formula  symmetry  case  functional  workfunction [eV]
intermetallic Sr2Sn2Bi  -  (110) surface slab, thickness: approx. 9 Å, indexing: ordered cell, substitution: Cd for outermost Sn  r²SCAN  2.67
tetragonal intermetallic Mg5Pt3 (101)  #140  t_film = 7.0 Å  LDA  3.46
tetragonal ruthenium zinc oxide (Ru2ZnO6)  #136  (001) surface, t_film = 9.1 Å  r²SCAN  5.56
tetragonal intermetallic BaPd2Sn2 (100)  #129  t_film = 9.5 Å  HSE06  3.71
rhombohedral titanium gallium nitride (Ti2GaN)  #160  (11-20) surface, t_film = 7.4 Å  LDA  3.33
tetragonal intermetallic Ta8Co (110)  #139  t_film = 13.5 Å  N12  4.53
intermetallic ScAgGa  -  (100) surface slab, film thickness ca. 9 Å, Miller–Bravais indices {11-20} in the hexagonal parent, Pd substitution at the outermost Ag positions  r²SCAN  4.33
monoclinic intermetallic NbRh (010)  #11  t_film = 9.1 Å  PBEsol  4.57
tetragonal intermetallic AgSnBi (110)  #107  t_film = 11.9 Å  r2SCAN+D3(BJ)-ATM  4.12
intermetallic Au4AgSn  -  (010) surface slab, thickness: approx. 13 Å, indexing: ordered cell  PBEsol  4.91
CoTeBr  Pmmn  sheet, 1 layer  HSE06  6.51
tetragonal intermetallic MgLaZn2In (100)  #119  t_film = 6.6 Å  r²SCAN  3.66